First-principles data

1. C6H6F8O6 [C2/c, monoclinic]: DD-r2SCANH theoretical bandgap energy 9.90 eV
2. Sc4PdPt2Ga [R-3m, rhombohedral], +1.5% uniaxial strain along [0001]: vdW-DF3-opt1 theoretical bandgap energy 0.00 eV
3. Sr2Ca2SbBiSe [I4mm, tetragonal]: MS1 theoretical bandgap energy 0.99 eV
4. orthorhombic SiS2: HSE06+D3 theoretical bandgap energy 4.06 eV
5. ScCo2Ga2 [I4/mmm, tetragonal]: optB86b-vdW theoretical bandgap energy 0.00 eV
6. Cr2Cu2SbS6 [C2/m], spins 120° spiral: LDA theoretical bandgap energy 0.00 eV
7. BiTeSe3 [P21/m], at 6 GPa: HSE06 theoretical bandgap energy 0.00 eV
8. Cs2RbScF6 [Fm-3m, cubic]: CAM-B3LYP theoretical bandgap energy 11.83 eV